Calculated properties

bare Ge(100) in the p(2×2) buckled-dimer reconstruction, surface Ge atom (bonded to 3 Ge, and to Mg of the adsorbate; 0.3 Å below the adsorbate-free surface's top heavy atom) beside intact adsorbed MgCp2, coverage 0.78 per nm² by r²SCAN on r²SCAN+rVV10 geometries (remark: partly dissociated, with a bond stretched by over 18%) → atoms-in-molecules (AIM) charge on Ge in the ground state -0.37 e, q_Bader(Ge) with the core hole (hole charge included) -0.60 e